Computed values

Ti(CH₂)(CH₃)* → Ti(CH₃)* + CH₂* on the Si-terminated C49-TiSi₂(021) surface (a < c < b) by optB88-vdW//rev-vdW-DF2 (remark: the same calculation in rev-vdW-DF2 missed its lab check) -> activation barrier from the adsorbed reactant 0.84 eV